First-principles data

Formula	Space group	Case	Functional	Remark	Marcus barrier height for electron trapping at the defect with charge +1 [eV]
diamond cubic Si	Fd-3m	Cl on Si's site, net spin 0 μB at charge +1 and 1 μB at charge 0	DFT-r2SCAN	the spin is unsure; may be a broken-symmetry spin state; other motions may carry the capture; such barriers missed their lab check, and real ones can be far lower	0.11